Computed values

La4SiPSe2 in P2/m by r2SCAN+rVV10 => second-order elastic constant C46 20.8 GPa
Ta3Nb8 in C2/m by r²SCAN => rigidity modulus 37.3 GPa, tensile modulus 105 GPa, Poisson ratio (ν) 0.40, density 10.8 g cm⁻³, bulk modulus B 182 GPa, universal anisotropy factor AU 0.74
ordered LaGa0.5Al3.5 in P-4m2 by r²SCAN => avg. Bader vol. (La) 24.0 Å³, avg. Bader vol. (Ga) 24.8 Å³, avg. Bader vol. (Al) 19.8 Å³
CeNiSnH in Pnma by r²SCAN => imaginary part of the interband dielectric function at 3 eV 12, imaginary part of the interband dielectric function at 5 eV 8.5
Cs3Mn2I8 in R-3m by HSE => size of the largest magnetic moment inside any manganese atomic sphere 4.40 Bohr magnetons
SrAg2PbF8 in Pmmm by r²SCAN => NN Pb–F separation 2.14 angstrom, NN Ag–F separation 2.40 angstrom, NN Sr–F separation 2.43 angstrom
BaLuFe4O7 in P2_1 by r2SCAN+U => spontaneous magnetization 0.066 T
Sr(OH)Cl in P63mc by r²SCAN => average partial charge on strontium by Bader partitioning 1.64 e, average partial charge on oxygen by Bader partitioning -1.37 e, average partial charge on hydrogen by Bader partitioning 0.56 e, average partial charge on chlorine by Bader partitioning -0.83 e
NpO2Br in P2_1/m by r2SCAN+rVV10 shifted to the HSE06 gap => refractive index in the long-wavelength limit 2.29, ion-clamped dielectric constant 5.24, real part of the complex refractive index at 589 nm 2.48, Δn(λ → ∞) 0.158, birefringence at 589 nm 0.243, direct absorption onset at α = 1 μm⁻¹ 2.55 eV
AlPaGeO6 in P-31c by r²SCAN => atomic volume 11.0 Å^3/atom
C21H14O5 in P-1 by r2SCAN+rVV10 shifted to the HSE06 gap => n(589 nm) at 33° from the a axis 1.58, refractive index n for 589 nm light polarised at 32° to the c axis 2.04, refractive index n at 54° from [010] (λ = 589 nm) 2.29
Y2FeIn in P4/mmm by r²SCAN => atomic volume 24.0 Å^3/atom